Simulation summary

crystal & system & theory & remark & result \\
\hline
amorphous In-Ga-Zn-O (In:Ga:Zn = 2:1:1) & Ga atom (bonded to 4 O; 3.40 Å from the defect) at an O vacancy (charge +2; the missing O was bonded to 2 In and 1 Zn; nearest metals In at 2.5 Å, In at 2.5 Å, Zn at 2.6 Å, Ga at 2.7 Å and Ga at 3.4 Å) & DFT-r2SCAN & not checked against measurements; a learned potential made the glass; without the cell's charged background, about 0.2 eV higher per unit of positive charge; with the core hole its sign may differ & initial-state Ga 1s binding energy relative to the average for gallium in the defect-free film -0.14 eV; initial-state chemical shift of the Ga 1s XPS binding energy from the same atom's defect-free value -0.02 eV \\
Al(CH3)Cl* fragmentation step giving AlCl* + CH3* on an Cu(111) slab & - & rev-vdW-DF2 & - & d(Al–C) at the transition state for the bond being cleaved 2.78 Å; magnitude of the imaginary vibrational wavenumber at the saddle point, slab kept rigid 130 cm-1; total net Bader charge of the adsorbed species in the TS geometry 0.60 e; ZPE correction to the forward barrier -0.02 eV \\
gaseous WCl4(SMe) & name: tetrachloro(methanethiolato)tungsten & ωB97M-V//ωB97X-D3(BJ) & not checked against measurements & adiabatic electron affinity EA_ad 3.26 eV \\
perovskite-phase SrTiO3 with Ba occupying 6 of the Sr sites in 8 formula units & Cm structure, one quasi-random supercell, no external stress, pseudo-cubic axes a, b, c from shortest to longest & DFT-PBEsol & not checked against measurements & unit-cell dimension a 3.962 Å; b-axis length 3.967 Å; c-axis lattice constant 3.967 Å; volume per f.u. 62.35 Å3; average cation–anion–cation bond angle between linked octahedra 173.1 °; maximum deviation of the cell angles from 90° 0.1 ° \\
boron-doped wurtzite AlN (4.17% of cation sites) & (0001) film, biaxial strain ε = -2%, one quasi-random cation arrangement in an Al46B2N48 cell & HSE06 on r²SCAN+rVV10 geometries & this method missed its lab check & calculated energy band gap (counting any defect levels) 6.0 eV \\
gaseous Zn(OH)2⁻ & doublet, anion of: dihydroxozinc & ωB97X-D3(BJ) & - & charge on the Zn atom from Hirshfeld population analysis (HPA) -0.04 e; Hirshfeld charge of the least positive hydroxo (OH) ligand -0.49 e; max q_Hirshfeld(OH ligand) -0.47 e; Zn Hirshfeld spin population 0.82; lowest Hirshfeld spin population among the hydroxide ligands 0.07; maximum Hirshfeld spin population on a single hydroxo ligand 0.11 \\
dissociative (e,2e) ionization of gas-phase CH3CF3 to CH3⁺ and neutral CF3 & parent molecule: 1,1,1-trifluoroethane & r²SCAN-D4//ωB97X-D3(BJ) & - & thermochemical threshold at 0 K 14.16 eV \\
gas-phase fragmentation of the WFCl3⁻ anion to Cl⁻ and neutral WFCl2 & - & ωB97M-V//ωB97X-D3(BJ) & not checked against measurements & 0 K dissociation energy 2.50 eV \\